According to optB88-vdW, Ge6 In1 Te8 [R-3] has an E_form of -0.04 eV/atom.
According to r2SCAN, Ne63 Tl1 [Fm-3m] has an E_form of 0.00 eV/atom.
According to r2SCAN+rVV10, CsLa2I7 [Cmmm] has an E_form of -1.70 eV/atom.
According to r2SCAN+rVV10, Nb2 Pd1 Sn1 [Fm-3m] has an E_form of -0.05 eV/atom.
At the r2SCAN+rVV10 level, alpha-stannous fluoride [C2/c] shows an E_form of -2.45 eV/atom. When it is measured, the formation enthalpy is -649 kJ/mol (monoclinic).
At the r2SCAN level, platinum mononitride [F-43m] shows an E_form of 1.16 eV/atom.
According to r2SCAN+rVV10, Mg1 Sb2 Te4 [R-3m] has an E_form of -0.37 eV/atom.
According to r2SCAN, Ge1 K1 Nd1 S4 [P2_1] has an E_form of -1.47 eV/atom.
At the HSE06 level, Ag2 Cd1 S4 Si1 [Pc] shows an E_form of -0.58 eV/atom.
According to r2SCAN+rVV10, C4 K1 La1 N8 Si1 [P2_12_12] has an E_form of -0.63 eV/atom.
According to r2SCAN, Al1 As1 Se1 Zn1 [Pmn2_1] has an E_form of -0.74 eV/atom.
At the r2SCAN level, As1 Te2 Y3 [I4/mmm] shows an E_form of -1.66 eV/atom.
At the r2SCAN+rVV10 level, Cu1 Pd1 S2 [Pmna] shows an E_form of -0.34 eV/atom.
At the r2SCAN level, O1 Ti3 Zn1 [Cmcm] shows an E_form of -1.31 eV/atom.
According to r2SCANh, Al1 Cu8 Ga7 O16 [C2/m] has an E_form of -1.64 eV/atom.
According to r2SCAN+rVV10, La2 Te5 [Cmcm] has an E_form of -1.42 eV/atom.
At the r2SCAN+rVV10 level, Ca1 Sb2 Zn2 [P-3m1] shows an E_form of -0.55 eV/atom.
According to optB86b-vdW, Ca4 Mg1 N1 [C2/m] has an E_form of -0.38 eV/atom.
According to r2SCAN, Sm3SnN [Pm-3m] has an E_form of -1.16 eV/atom.
According to r2SCAN, Ag3 Ge5 P6 [I-43m] has an E_form of -0.05 eV/atom.
According to r2SCAN+U, Ba7 Cu24 Mg1 O32 [Cm] has an E_form of -1.32 eV/atom.
According to r2SCAN, Zn5Al7 [Pmm2] has an E_form of 0.04 eV/atom.
According to HSE06, praseodymium titanate [Fd-3m] has an E_form of -3.37 eV/atom.
According to HSE06, La2 Mn6 O24 Rh7 Sb1 [P-1] has an E_form of -1.64 eV/atom.
At the r2SCAN level, Y2ZnO4 [Fd-3m] shows an E_form of -3.04 eV/atom.
According to r2SCAN+rVV10, Sb4 Te3 [R-3m] has an E_form of -0.09 eV/atom.
At the r2SCAN level, Ga1 O1 Ti3 [Pm-3m] shows an E_form of -1.33 eV/atom.
According to r2SCAN, Li2 Pd1 Pt1 [R3m] has an E_form of -0.52 eV/atom.
According to HSE06, Hg2 Mg1 Te3 [Cc] has an E_form of -0.53 eV/atom.
At the r2SCAN+rVV10 level, ordered HgSe0.2S0.8 [R3m] shows an E_form of -0.20 eV/atom.
According to r2SCAN, Ti3C2Bi [P63/mmc] has an E_form of -0.73 eV/atom.
At the r2SCAN level, Nb1 Si1 Ti2 [P4_2/n] shows an E_form of -0.54 eV/atom.